[DD-r2SCAN + one-dimensional multiphonon theory with HSE06 coupling] tetragonal hafnium orthosilicate (I41/amd), point defect Bi_Hf, spin magnetic moments of 1 and 0 μB in charge states 0 and -1, respectively (remark: other routes probably dominate; such values missed their lab check badly, and real capture can be far faster): direct NMP hole capture cross section, 300 K, charge state -1 = 3.6e-24 cm²
[DD-r2SCAN + one-dimensional multiphonon theory with HSE06 coupling] antiferrodistortive STO, point defect Ag_Ti, spin magnetic moments of 1 and 0 μB in charge states -2 and -3, respectively (remark: depends on the cell's size; may include a distortion of the host itself; such values missed their lab check badly, and real capture can be far faster): electron trapping cross-section at room temperature, direct multiphonon mechanism, trap charge -2 before capture = 6.1e-16 cm²
[HSE06 + one-dimensional multiphonon theory] wurtzite AlN (P63mc), interstitial N, net spin 1 μB at charge -2 and 0 μB at charge -3 (remark: one charge is never the lowest (negative U); such values missed their lab check badly, and real capture can be far faster): electron trapping cross-section at room temperature, direct multiphonon mechanism, trap charge -2 before capture = 1.7e-20 cm², electron trapping cross-section at 150 K, direct multiphonon mechanism, trap charge -2 before capture = 1.1e-21 cm², electron trapping cross-section at 450 K, direct multiphonon mechanism, trap charge -2 before capture = 5.5e-20 cm², electron trapping coefficient at room temperature via direct multiphonon emission, trap charge state -2 prior to capture = 3.5e-13 cm³/s, apparent activation energy for thermally activated electron capture, from σn(T) near 300 K, capture at charge -2 = 0.08 eV
[r2SCAN + one-dimensional multiphonon theory with HSE06 coupling] baddeleyite (zirconium dioxide), point defect As_Zr, spin magnetic moments of 0 and 1 μB in charge states +1 and 0, respectively (remark: one charge is never the lowest (negative U); the carrier changes its orbital on the way; from an extrapolated curve; other routes probably dominate; near or past the s-wave limit, so it only shows fast capture; such values missed their lab check badly, and real capture can be far faster): electron trapping cross-section at room temperature, direct multiphonon mechanism, trap charge +1 before capture = 1.5e-14 cm²
[HSE06 + one-dimensional multiphonon theory] zinc-blende ZnTe, point defect Sb_Zn, spin magnetic moments of 0 and 1 μB in charge states +1 and 0, respectively (remark: one vibration describes it poorly; from an extrapolated curve; such values missed their lab check badly, and real capture can be far faster): electron trapping cross-section at room temperature, direct multiphonon mechanism, trap charge +1 before capture = 3e-13 cm², electron trapping cross-section at 150 K, direct multiphonon mechanism, trap charge +1 before capture = 6.6e-13 cm², electron trapping cross-section at 450 K, direct multiphonon mechanism, trap charge +1 before capture = 1.8e-13 cm², electron trapping coefficient at room temperature via direct multiphonon emission, trap charge state +1 prior to capture = 1e-05 cm³/s, apparent activation energy for thermally activated electron capture, from σn(T) near 300 K, capture at charge +1 = -0.03 eV
[HISS + one-dimensional multiphonon theory with HSE06 coupling] rutile titania, point defect Cu_Ti, spin magnetic moments of 4 and 3 μB in charge states +1 and 0, respectively (remark: the same atoms are lower as another defect; a real capture probably passes through an excited state; depends on the cell's size; the host also self-traps holes; from an extrapolated curve; such values missed their lab check badly, and real capture can be far faster): direct NMP hole capture cross section, 300 K, charge state 0 = 6.5e-15 cm²
[DD-r2SCAN + one-dimensional multiphonon theory with HSE06 coupling] ordered Hf0.5Zr0.5O2 (Pc), Ga_Hf-V_O pair, O site, 2 Hf + 1 Zr neighbours at a mean 2.11 Å, net moment 1 μB at charge -2 and 0 μB at charge -3 (remark: it has rearranged away from the named sites; such values missed their lab check badly, and real capture can be far faster): electron trapping cross-section at room temperature, direct multiphonon mechanism, trap charge -2 before capture = 4.1e-19 cm²
[DD-r2SCAN + one-dimensional multiphonon theory with HSE06 coupling] cubic yttria, point defect Co_Y, 6-fold O-coordinated Y site, mean distance 2.28 Å, total magnetic moment 3 μB for q = +1 and 4 μB for q = 0, metastable configuration for q = +1 (remark: the same atoms are lower as another defect; the host also self-traps holes; from an extrapolated curve; near or past the s-wave limit, so it only shows fast capture; such values missed their lab check badly, and real capture can be far faster): direct NMP hole capture cross section, 300 K, charge state 0 = 1.5e-14 cm²
[HSE06 + one-dimensional multiphonon theory] diamond-cubic germanium, Al_Ge-S_Ge pair, spin magnetic moments of 0 and 1 μB in charge states +1 and 0, respectively (remark: depends on the cell's size; from an extrapolated curve; other routes probably dominate; such values missed their lab check badly, and real capture can be far faster): electron trapping cross-section at room temperature, direct multiphonon mechanism, trap charge +1 before capture = 1.7e-17 cm², electron trapping cross-section at 150 K, direct multiphonon mechanism, trap charge +1 before capture = 4e-19 cm², electron trapping cross-section at 450 K, direct multiphonon mechanism, trap charge +1 before capture = 1.4e-16 cm², electron trapping coefficient at room temperature via direct multiphonon emission, trap charge state +1 prior to capture = 4.3e-10 cm³/s, apparent activation energy for thermally activated electron capture, from σn(T) near 300 K, capture at charge +1 = 0.14 eV
[HSE06 + one-dimensional multiphonon theory] InGaZnO4 (P2/m), Mg on Zn's site next to N on O's site, with its cations ordered, on the O site with 2 Ga + 2 Zn neighbours at a mean 2.03 Å, net spin 1 μB at charge 0 and 0 μB at charge -1 (remark: the pair isn't bound at some charges; such values missed their lab check badly, and real capture can be far faster): electron trapping cross-section at room temperature, direct multiphonon mechanism, trap charge 0 before capture = 1.7e-15 cm², electron trapping cross-section at 150 K, direct multiphonon mechanism, trap charge 0 before capture = 2.5e-15 cm², electron trapping cross-section at 450 K, direct multiphonon mechanism, trap charge 0 before capture = 1.3e-15 cm², electron trapping coefficient at room temperature via direct multiphonon emission, trap charge state 0 prior to capture = 3.9e-08 cm³/s, apparent activation energy for thermally activated electron capture, from σn(T) near 300 K, capture at charge 0 = -0.02 eV
[r2SCAN + one-dimensional multiphonon theory with HSE06 coupling] zinc-blende ZnS (F-43m), interstitial H, net spin 1 μB at charge 0 and 0 μB at charge -1 (remark: one charge is never the lowest (negative U); such values missed their lab check badly, and real capture can be far faster): electron trapping cross-section at room temperature, direct multiphonon mechanism, trap charge 0 before capture = 3.7e-16 cm²
[HSE06 + one-dimensional multiphonon theory] α-aluminum oxide (R-3c), point defect Be_Al, spin magnetic moments of 2 and 1 μB in charge states +1 and 0, respectively (remark: from an extrapolated curve; such values missed their lab check badly, and real capture can be far faster): direct NMP hole capture cross section, 300 K, charge state 0 = 2.2e-15 cm², direct NMP hole capture cross section, 150 K, charge state 0 = 3.2e-15 cm², direct NMP hole capture cross section, 450 K, charge state 0 = 1.8e-15 cm², Cp (300 K, direct multiphonon capture, defect charge q = 0 before capture) = 1.8e-08 cm³/s, apparent activation energy Eσ for hole capture at charge 0, from the cross-section near 300 K = -0.01 eV